* diamond cubic Si (space group Fd-3m), Al on Si's site next to interstitial C, charge -1, Cs symmetry: HSE06 at r2SCAN's lattice average C–Si bond length (3 bonds of the defect C, 64-site supercell, single k-point) 1.777 Å